Computed values

* orthorhombic LaY7O12 [I212121], (111) slab, terminated by 3 O, with 3 O and 3 O beneath, from the bulk band edges: r2SCAN CBM depth below vacuum 1.5 eV
* tetragonal neodymium oxychloride [P4/nmm], (001) slab, Cl-terminated, with Nd beneath, from the bulk band edges: r2SCAN (remark: 4f levels left out) CBM depth below vacuum 2.3 eV
* monoclinic CuTi2O5 [C2/c], (510) slab, terminated by 3 O (out of Ti2O4), with 2 Cu, O, Ti2O2 (out of Ti2O4) and Ti2O4 beneath, from the bulk band edges: HSE06 CBM depth below vacuum 4.5 eV
* Tutton salt Rb2Mn(SO4)2·6H2O, (001) slab, terminated by H (out of OH2), with half a layer of H, OH (out of OH2) and 2 O beneath, from the bulk band edges: r2SCAN+U CBM depth below vacuum 1.3 eV
* inverse spinel nickel aluminum oxide [P4122], (100) slab, terminated by half a layer of Ni2O4, with NiAl3O4 beneath, from the bulk band edges: HSE06 CBM depth below vacuum 1.4 eV
* monoclinic GaAlO3 [C2/m], (001) slab, O-terminated, with Al beneath, from the bulk band edges: HSE06 CBM depth below vacuum 4.2 eV
* orthorhombic dicalcium ruthenate [Pbca], (010) slab, O-terminated, with Ca beneath, from the bulk band edges: r2SCAN CBM depth below vacuum 3.8 eV
* monoclinic CuGaTeS [Cc], (11-1) slab, Cu-terminated, with S beneath, from the bulk band edges: r2SCAN CBM depth below vacuum 4.2 eV
* cubic calcium fluoride [Fm-3m], (110) slab, terminated by half a layer of CaF2, with CaF2 beneath, from the bulk band edges: r2SCAN CBM depth below vacuum -0.2 eV
* orthorhombic Sr3InP3 [Pnma], (100) slab, P-terminated, with Sr beneath, from the bulk band edges: HSE06 CBM depth below vacuum 2.0 eV
* orthorhombic Na2CdCl4 [Pbam], (010) slab, Na-terminated, with Cl beneath, from the bulk band edges: r2SCAN CBM depth below vacuum 3.2 eV
* orthorhombic Rb2SnAs2 [Ibam], (110) slab, Rb-terminated, with As beneath, from the bulk band edges: r2SCAN+rVV10 CBM depth below vacuum 1.1 eV
* monoclinic TeSe5 [C2], (20-1) slab, terminated by half a layer of Se, with Se and Se beneath, from the bulk band edges: r2SCAN+rVV10 CBM depth below vacuum 4.3 eV
* rhombohedral strontium titanium oxide [R-3c], (10-11) slab, terminated by half a layer of SrO, with O beneath, from the bulk band edges: r2SCAN CBM depth below vacuum 3.9 eV [measured: SrTiO3 (perovskite, Pm-3m): electron affinity = 4.1 eV]
* orthorhombic La3BiO7 [Cmcm], (110) slab, terminated by half a layer of O, with 2 O and La beneath, from the bulk band edges: r2SCAN CBM depth below vacuum 3.7 eV
* trigonal LaGaTeO6 [P-31c], (10-10) slab, terminated by Ga (out of GaTe), with half a layer of O, half a layer of O, Te (out of GaTe) and La2O4 beneath, from the bulk band edges: r2SCAN CBM depth below vacuum 3.1 eV
* spinel FeRh2S4, (100) slab, Fe-terminated, with 2 S beneath, from the bulk band edges: r2SCAN CBM depth below vacuum 5.1 eV
* omeiite (OsAs2) [Pnnm], (110) surface, ending in As over As and 2 Os, from the bulk band edges: HSE06 CBM depth below vacuum 4.7 eV
* orthorhombic YAgHfS4 [Imma], (001) slab, Ag-terminated, with 2 S beneath, from the bulk band edges: r2SCAN CBM depth below vacuum 4.3 eV
* monoclinic NH4Sn(SO4)F [P21/c], (100) slab, terminated by F (out of HSF), with Sn, H, O, NHO2, HS (out of HSF) and H beneath, from the bulk band edges: r2SCAN+rVV10 CBM depth below vacuum 1.8 eV
* tetragonal platinum monosulfide [P42/m], (101) slab, Pt-terminated, with 2 S beneath, from the bulk band edges: r2SCAN CBM depth below vacuum 5.0 eV
* SrSc2O4 [Cmcm], (001) surface, ending in SrO over O, from the bulk band edges: HSE06 CBM depth below vacuum 0.3 eV
* tetragonal NdZnAsO [P4/nmm], (102) slab, ZnO-terminated, with As beneath, from the bulk band edges: r2SCAN (remark: 4f levels left out) CBM depth below vacuum 2.9 eV
* tetragonal CdZn3Se4 [P-4m2], (001) slab, terminated by half a layer of Zn, with Se, Zn, Se and Cd beneath, from the bulk band edges: HSE06 CBM depth below vacuum 3.9 eV
* triclinic BaCuP2O7 [P-1], (01-1) slab, O-terminated, with O, Ba and CuPO2 beneath, from the bulk band edges: r2SCAN CBM depth below vacuum 4.4 eV
* monoclinic Ag3FeV2O8 [C2/c], (11-4) slab, O-terminated, with O and O beneath, from the bulk band edges: HSE06 CBM depth below vacuum 4.8 eV
* orthorhombic La3VO6 [Cmc21], (221) slab, O-terminated, with O and O beneath, from the bulk band edges: r2SCAN+U CBM depth below vacuum 1.8 eV
* orthorhombic Sr3Fe2O5 [Cmmm], (041) slab, terminated by half a layer of O, with SrO beneath, from the bulk band edges: HSE06 CBM depth below vacuum 1.9 eV
* trigonal lanthanum trifluoride, (0001) slab, terminated by 3 F, with F beneath, from the bulk band edges: HSE06 CBM depth below vacuum 0.5 eV
* tetragonal BaLa2ZnS5 [I4/mcm], (101) slab, terminated by half a layer of S, with S and La beneath, from the bulk band edges: r2SCAN CBM depth below vacuum 4.0 eV
* triclinic Ca5FeSi6O18 [P-1], (001) slab, Si-terminated, with 2 O beneath, from the bulk band edges: r2SCAN+U CBM depth below vacuum 2.1 eV
* CuBSeS [I212121], (110) surface, ending in Se over CuB, from the bulk band edges: r2SCAN CBM depth below vacuum 3.3 eV